Simulation summary

At the r2SCAN level, a Mo$_\text{Al}$ center in α-aluminum oxide (R$\bar{3}$c) (μ$_{tot}$(q = -2) = 1 μB, μ$_{tot}$(q = -3) = 0 μB) (remark: one charge would lose its carrier to a band; such energies were too low in their lab check) shows a vertical photoionization energy (electron release from charge -3) of 1.07 eV and a vertical emission energy if radiative (hole capture at charge -3) of 6.08 eV.
According to r2SCAN, cubic BN (F-43m) with O on 6.25% of the N sites (5.3×10²¹ cm⁻³) (periodic array of neutral dopants, at the undoped r2SCAN lattice, no spin-orbit coupling) (remark: the same calculation in HSE06 missed its lab check) has a calculated change in the band gap on doping (between the host-like band edges) of 0.052 eV.
At the HSE06 at r2SCAN's lattice level, a nearest-neighbor Be$_\text{Al}$–H$_\text{i}$ pair in B3 aluminum arsenide (charge 0, C3v symmetry, local vibrational mode: the highest of 5, mainly a stretch of As-H) shows a harmonic wavenumber (64-site cell, one k-point) of 2136 cm-1.
According to r2SCAN, an Ar$_\text{i}$ center in titanium (P6$_3$/mmc) (ground-state configuration, Ar adjacent to 6 Ti) has a Bader charge of Ar of -0.77 e and a Bader volume of Ar of 15.0 Å³.
According to a mean-field microkinetic model on optB88-vdW//rev-vdW-DF2 (worse than guessing on published processes), thermal ALD of W on W(110) from WH2Cp2, then O3, then H2 (doses: 10 Pa for 2 s then 100 Pa for 10 s then 100 Pa for 10 s, with 5 s purges) (remark: this model missed its lab check; the precursor already loosens a ligand as it lands; the model has no sink for the precursor's carbon, so any that stays limits growth; saturation is unsure, as dense layers rebuild the surface; self-limited growth) has a net W growth per cycle (300 °C) of 1.7 atoms/nm² and a net W growth per cycle (400 °C) of 1.6 atoms/nm².
According to HSE06+rVV10 on r2SCAN+rVV10 geometries, one vanadium atom on an unsupported 1H-phase MoTe$_2$ monolayer with one tellurium vacancy on the upper side (at its adsorption site for approach from above, sheet supercell of 62 atoms) has a highest filled level relative to the vacuum (on the atom's side) of -5.14 eV and a lowest empty level relative to the vacuum (on the atom's side) of -3.77 eV.
According to r2SCAN+rVV10, one Ar atom in amorphous HfAl2O5 (at one cell's lowest site, centred 2.11 Å from the nearest atom of the undisturbed glass, closest contact Ar to O 2.59 Å, at rest) (remark: a learned potential made the glass; bonds of the glass change) has a harmonic wavenumber of the guest with the glass held still (highest mode) of 250 cm-1, a harmonic wavenumber of the guest with the glass held still (2nd highest mode) of 230 cm-1 and a harmonic wavenumber of the guest with the glass held still (3rd highest mode) of 190 cm-1.
At the transition-state theory on RPBE//r2SCAN+rVV10 level, the reaction SiH3* → SiH2* + H* (decomposition of an adsorbed fragment; the group's H moves to a surface Ga atom that is two bonds from its site, and its Si atom bonds to a surface Sb atom that is bonded to its site) at two bonded surface atoms (Ga-SiH3 and Sb-H) on otherwise uncovered (110) surface of GaSb (in-plane supercell area 1.58 nm²) (remark: r2SCAN+rVV10 missed its lab check on barriers) shows a log10 of the rate constant of crossing the barrier in s⁻¹ (400 °C) of 1.8, a log10 of the rate constant of crossing the barrier in s⁻¹ (550 °C) of 3.7 and a log10 of the rate constant of crossing the barrier in s⁻¹ (700 °C) of 5.0.
According to HSE06 on r2SCAN geometries, an O atom (bonded to 2 Ga; to 2 Ga and 1 Zn without the defect; 1.58 Å from the defect) at interstitial H (charge -1; as a hydroxyl; nearest metals Zn at 2.2 Å, Ga at 2.5 Å, Zn at 2.5 Å, Zn at 2.7 Å and Ga at 3.0 Å) in amorphous Ga-Zn-O with Ga:Zn = 1:1 (remark: such values missed their lab check; a learned potential made the glass; metals trap two of the electrons) has a quadrupole coupling C_Q of ¹⁷O of -5.44 MHz.
According to HSE06 ΔSCF on r2SCAN+rVV10 geometries, a Cl atom (in CH3AlCl; bonded to Al) of reacted AlMe2Cl (split into CH3AlCl (on O) and C2H6 (with CH3 from the slab, with no bond to the surface)) on α-cristobalite SiO$_2$(101) slab carrying 4.9 OCH$_3$ per nm² of surface (adsorbed at a surface density of 0.61 × 10¹⁴ per cm²) (remark: not checked against measurements; other products may be lower) has a core-level Cl 2p3/2 binding-energy shift (relative to Cl bonded to Al in gaseous AlMe2Cl) of -2.05 eV.
According to r2SCAN, ZnS, layered hexagonal, buckling suppressed by constraint, Ca dopant on 16.7% of cation sites (fully relaxed, single Zn$_{40}$Ca$_8$S$_{48}$ SQS) (remark: not checked against measurements) has a lattice constant a of 4.065 Å and a lattice constant c of 5.887 Å.
At the HSE06 on r2SCAN geometries level, an O atom (bonded to 3 Ga; 2.60 Å from the defect) at an O vacancy holding two H (charge 0; as two H on metals; the missing O was bonded to 3 Ga; nearest metals Ga at 1.9 Å, Ga at 2.2 Å, Ga at 2.6 Å, Ga at 2.7 Å and Ga at 2.9 Å) in non-crystalline Ga$_2$O$_3$ (remark: such values missed their lab check; a learned potential made the glass) shows a quadrupole coupling C_Q of ¹⁷O of 6.15 MHz.